Calculated properties

We ran rVV10 on rhombohedral In2S2Se [No. 166] (remark: doubtful: the gap is so narrow that the bands may be crossed or inverted) and found that its theoretical smallest direct gap is 0.489 eV. When tetragonal NaLiAg2HfS4 [No. 111] (under biaxial strain of +1% in the (001) plane) is calculated with hybrid DFT (HSE06), the theoretical smallest direct gap is 3.671 eV.